Crystal  Case  Theory  Remark  Shortest Co–Si bond length [angstrom]  Largest bond length d(Co–Si) [angstrom]  r(Co_surf–Zn_ads) [angstrom]
bare CoSi2(111), ending in a Si-Co-Si trilayer  surface Co atom (bonded to 7 Si, and to Zn of the adsorbate; 0.6 Å below the adsorbate-free surface's top heavy atom; one of 2 alike) beside reacted ZnEt2 (split into C2H5Zn (on Co and Si) and C2H5 (on Si)), coverage 0.91 per nm²  r²SCAN+rVV10  other products may be lower  2.26  2.34  2.87